DFT results

With HSE06 (relaxed in HSE06), we obtain for hydrogen interstitial in low-density a-InGaZnO4 with a density of 5.24 g cm⁻³ (remark: a learned potential made the glass; not checked against measurements) a σ over sites of the lowest single-hop barrier, proton hopping to another O, charge +1 of 0.32 eV.
Calculations on the gas-phase reaction SnCl2 + H2O → SnCl(OH) + HCl with r2SCAN-D4//PBE0-D3(BJ) (remark: not checked against measurements) yield a reaction enthalpy at 298 K of 50.9 kJ mol⁻¹.
Calculations on the Si_C-V_C associate in 4H-SiC (4H polytype, charge +1, spin 1/2, on the quasi-cubic site of C and the quasi-cubic site of C, about C1 symmetry, nucleus: Si with 3 C at 1.87 to 1.92 Å and 1 Si at 2.56 Å, 3.3 Å from the atom with the most spin) with DD-PBE0 on HSE06 geometries (remark: the isotropic part lacks core polarization) yield a Si-29 contact hyperfine constant of -37.0 MHz and a ²⁹Si anisotropic hyperfine parameter b (with A∥ = a + 2b) of -6.77 MHz.
With r2SCAN ΔSCF, we obtain for a P_Si center in zircon-type ZrSiO4 (charge +1, atom: Zr with 8 O at 2.12 to 2.36 Å, 3.0 Å from the defect) (remark: such values missed their lab check, which had only other elements) a Zr 3d core-electron binding energy shift (ΔCEBE) relative to the pristine lattice of 0.43 eV, an initial-state term of ΔEB(Zr 3d) (defective minus perfect crystal) of 0.44 eV and a screening contribution to the Zr 3d binding-energy shift with respect to the pristine crystal of -0.01 eV.
Calculations on an O atom (of a hydroxyl; neighbours Zn at 2.14 Å (which has 5 O), In at 2.17 Å (6 O), In at 2.22 Å (6 O); H at 0.980 Å; 0.98 Å from the defect) at interstitial H (charge +1; as a hydroxyl; nearest metals In at 2.6 Å, In at 2.6 Å, Zn at 2.7 Å, Zn at 2.8 Å and Zn at 3.0 Å) in In-Zn-O in the amorphous phase (In:Zn at. ratio 2:1) with r2SCAN meta-GGA (remark: such values missed their lab check; a learned potential made the glass; includes a lasting rearrangement of the glass) yield a C_Q(¹⁷O) of -5.33 MHz and a quadrupolar asymmetry parameter ηQ of 0.61.
With one-shot HSE06 on r2SCAN+rVV10 orbitals and geometries, we obtain for a free-standing (010) slab of monoclinic (P21/c) ZrO2 with 6 cation layers (1×2 cell, bare) (remark: this method missed its lab check; the k-mesh can miss a band edge) an ionisation energy from the bulk band edge (mean of both faces) of 8.82 eV.
With r2SCAN on HSE06 geometries, we obtain for a V_La center in hexagonal La2O3 (charge 0, spin 1/2, about C1 symmetry, nucleus: La with 7 O at 2.27 to 2.86 Å, 3.35 Å from the atom with the most spin) (remark: a lower, rearranged state exists; the state is in doubt) a spin density integrated over the atom's Voronoi cell of 0.004 electrons.
With r2SCAN meta-GGA, we obtain for an O atom (bonded to 1 In and 2 Ga at 1.85 to 2.08 Å) in amorphous In-Ga-Zn-O (In:Ga:Zn = 1:2:1) (defect-free, quenched sample 3) (remark: such values missed their lab check; a learned potential made the glass) a C_Q(¹⁷O) of 4.83 MHz and a quadrupolar asymmetry parameter ηQ of 0.65.
With ωB97M-V/C-PCM//B3LYP-D4, we obtain for water attack on cluster-modeled GeSn (GeH3-SnH3) with Ge-Sn bond rupture in aqueous solution (3 further explicit waters, in pure water, direct path with no adduct) (remark: this method missed its lab check) a ΔG‡(25 °C, largest rise from reactants or any earlier minimum) of 148.6 kJ mol⁻¹ and a log10 of the per-bond transition state theory rate in s⁻¹ at 25 °C in pure H2O of -13.2.
With HSE06-D3(BJ)//r2SCAN+rVV10, we obtain for the reaction Al* + 3 F* + CO(g) → Al vacancy + AlF3(CO)(g) at a top Al atom (originally bonded to 3 O and 3 F) on fluorinated α-Al2O3 (0001) surface with an F coverage of 15.3 nm⁻² (1.37 nm² cell) (remark: not checked against measurements) a net reaction energy per atom removed of 3.91 eV.
Calculations on the gas-phase dissociation ZrCpBr3⁻ → ZrBr3⁻ + Cp with ωB97M-V//ωB97X-D3(BJ) (remark: not checked against measurements; a ground state's spin is unsure) yield a ΔE_diss(0 K) of 4.14 eV.
Calculations on an O atom (bonded to 3 Ga; 3.94 Å from the defect) at an O vacancy (charge +2; the missing O was bonded to 3 Ga; nearest metals Ga at 1.8 Å, Ga at 2.2 Å, Ga at 2.4 Å, Ga at 2.4 Å and Ga at 3.2 Å) in amorphous Ga2O3 with LAK on r2SCAN geometries (remark: such values missed their lab check; a learned potential made the glass; includes a lasting rearrangement of the glass; the sign means little, as η is near 1) yield a C_Q(¹⁷O) of -4.72 MHz.